{"compound": "Ca5Sn2Sb6", "space_group": "Pbam", "method": "r2SCAN+rVV10", "energy above the convex hull [meV/atom]": 0.0, "E_coh per atom [eV/atom]": 3.53, "density ρ [g/cc]": 4.90, "formation energy with SOC [eV/atom]": -0.853}
{"compound": "Gd6TeO12", "space_group": "R-3", "method": "r²SCAN", "spacing between the uppermost valence band and the next one of like spin [eV]": 0.01}
{"compound": "Ca2MgZn2", "space_group": "Cmmm", "method": "r²SCAN", "real permittivity ε′ at 633 nm": -9.3, "absorptive part ε2 of the complex permittivity for 633 nm light": 9.5}
{"compound": "In4Se3S", "space_group": "Pmn21", "method": "r2SCAN+rVV10", "remark": "elastically unstable", "elastic modulus c44 [GPa]": -6.8, "elastic modulus c55 [GPa]": 6.6, "elastic modulus c66 [GPa]": -8.4}
{"compound": "NaCu(SO4)F", "space_group": "C2/c", "method": "r²SCAN", "magnetization M [μB per atom]": 0.0}
{"compound": "Y2ZnPtO6", "space_group": "P21/c", "method": "HSE", "calculated direct band gap [eV]": 3.56, "calculated energy gap including spin-orbit interaction [eV]": 3.49, "calculated spin-orbit-corrected direct band-gap energy [eV]": 3.49}
{"compound": "C14H8N2", "space_group": "P21/c", "method": "r2SCAN+rVV10", "hole band mass in a direction inclined at 12° to [100] [m₀]": 3.1, "hole effective mass along the b axis [m₀]": 4.0, "mh* (12° from c*) [m₀]": 8.9}
{"compound": "FeAs4", "space_group": "C2/m", "method": "r²SCAN", "CB effective mass me* at 9° from the a* direction [m₀]": 0.29, "electron effective mass along b [m₀]": 0.33, "electron effective mass at 9° from the c axis [m₀]": 0.93}
{"compound": "Tl3CmCl6", "space_group": "P21/c", "method": "r2SCAN+rVV10", "opposite-spin valence band edge below the VBM [eV]": 0.33, "energy separation between the spin-up and spin-down conduction band minima [eV]": 0.33}
{"compound": "1T-PtS2", "space_group": "P-3m1", "expt.": "band gap = 0.95 eV (layer-type structure)", "method": "GW (G0W0 from r2SCAN)", "calculated direct band gap [eV]": 1.47, "quasi-particle pole strength at the valence band top": 0.74, "quasiparticle renormalization factor Z at the CBM": 0.76, "calculated energy gap including spin-orbit interaction [eV]": 1.24, "calculated spin-orbit-corrected direct band-gap energy [eV]": 1.53}
{"compound": "CaNi2Sn", "space_group": "R-3m", "method": "r²SCAN", "free-carrier plasma energy without interband screening [eV]": 5.47, "smallest eigenvalue of the unscreened plasma frequency tensor [eV]": 2.94, "energy of the lowest plasmon mode [eV]": 6.39, "fraction of incident sunlight absorbed by an opaque specimen [%]": 44, "fraction of daylight transmitted by a 10-nm-thick film [%]": 39, "width of the hyperbolic region [eV]": 0.48}
{"compound": "RbNaInBr3", "space_group": "P21/m", "method": "r2SCAN+rVV10 shifted to the HSE06 gap", "index of refraction at 589 nm for light polarized 27° from the c-axis": 1.83, "n (E ∥ b, λ = 589 nm)": 1.87, "index of refraction at 32° to the a-axis for a wavelength of 589 nm": 1.88}
{"compound": "Mg2Ni2Ge", "space_group": "Immm", "method": "r²SCAN", "rigidity modulus [GPa]": 53.1, "Young's modulus [GPa]": 135, "Poisson's coefficient ν": 0.27, "density ρ [g/cc]": 5.25, "bulk modulus −V(∂P/∂V) [GPa]": 93.3, "universal anisotropy index A^U": 0.91}
{"compound": "NaZnAs", "space_group": "P4/nmm", "method": "r²SCAN", "principal EFG component Vzz at the Na site [×10²¹ V/m²]": 0.01, "EFG asymmetry (Na)": 0.00, "modulus of the sodium nuclear quadrupole coupling e²Qq/h [MHz]": 0.024, "highest Na NQR frequency [MHz]": 0.012, "principal EFG component Vzz at the Zn site [×10²¹ V/m²]": -0.92, "EFG asymmetry (Zn)": 0.00}
{"compound": "C12H13N3O5", "space_group": "P-1", "method": "r2SCAN+rVV10", "nearest-neighbour bond length d(H–O) [Å]": 1.02, "nearest-neighbour bond length d(H–N) [Å]": 1.04, "nearest-neighbour bond length d(C–H) [Å]": 1.08, "nearest-neighbour bond length d(C–O) [Å]": 1.23, "nearest-neighbour bond length d(O–N) [Å]": 1.23, "nearest-neighbour bond length d(C–N) [Å]": 1.34}
{"compound": "CuAg5Ga4", "space_group": "C2/m", "method": "r²SCAN", "Cu 3d partial density of states at the Fermi level per eV per Cu atom": 0.080, "Ag 4d partial density of states at the Fermi level per eV per Ag atom": 0.047, "Ga 4s partial density of states at the Fermi level per eV per Ga atom": 0.097, "Ga 4p partial density of states at the Fermi level per eV per Ga atom": 0.32}